Computed values

Q: What does AM05 give for orthorhombic TiAl2Si [Cmcm, no. 63]?
A: The formation energy is -0.3 eV/atom.

Q: What does PBEsol+DMFT give for tetragonal Co2NiRu5 [I4/mmm, no. 139]?
A: The largest lasting moment of a d shell in the paramagnet is 0.495 μB, the largest instantaneous moment of a d shell is 1.595 μB and the mass enhancement of the quasiparticles is 1.514.

Task: estimate the PET-OMAD-S (machine-learned potential) result for Sc4As3Se [Pm-3m] (remark: without LO-TO splitting).
Answer: highest zone-center phonon 252 cm-1

Task: estimate the DFT-PBEsol result for triclinic Cd2SiGePSbAs2 [P1, no. 1].
Answer: calculated band gap 0.2 eV